crystal	case	method	distance from B to O (the 2 nearest O) [Å]	stretching force constant between B and O (the 2 nearest O) [eV/Å²]	distance from B to O (the 3rd nearest O) [Å]	stretching force constant between B and O (the 3rd nearest O) [eV/Å²]	distance from B to O (the 4th nearest O) [Å]	stretching force constant between B and O (the 4th nearest O) [eV/Å²]
wurtzite BeO	B interstitial, charge state +3	GGA-PBEsol	1.48	10.7	1.52	6.8	1.55	4.5